Simulation summary

| crystal | case | method | remark | net Bader charge of the silicon atom under attack [e] | Bader charge on the leaving N atom [e] | QTAIM charge of the molecule's F atom [e] | net Bader charge on the transferring H [e] |
|---|---|---|---|---|---|---|---|
| hydrogenated amorphous silicon carbon nitride (SiCN:H) with 39 at.% H (model composition Si36N22C28H54) | reaction Si-N + HF → Si-F + H-N of one molecule with one Si-N bond, at one 1.73 Å bond picked as typical, with the attacked Si bonded to 1 H and 3 N, and the leaving N to 3 Si at angles of 100° and 131° to the bond, in the product | r²SCAN+rVV10 | the glass is a bond-switching model; the attacked bond doesn't fully break | 3.07 | -1.95 | -0.87 | 0.40 |